First-principles data

crystal; system; functional; remark; initial-state O 1s core-level binding energy shift relative to the O average in the defect-free film [eV]; defect-induced initial-state shift in the O 1s binding energy of the same atom [eV]
amorphous indium-gallium oxide (2:1 In:Ga); "O atom (bonded to 1 In and 2 Ga; to 2 In and 2 Ga without the defect; 2.75 Å from the defect) at interstitial H (charge +1; as a hydroxyl; nearest metals In at 2.4 Å, In at 2.4 Å, In at 3.0 Å, Ga at 3.1 Å and Ga at 3.1 Å)"; DFT-r2SCAN; "not checked against measurements; a learned potential made the glass; without the cell's charged background, about 0.2 eV higher per unit of positive charge; with the core hole its sign may differ"; 0.46; -0.39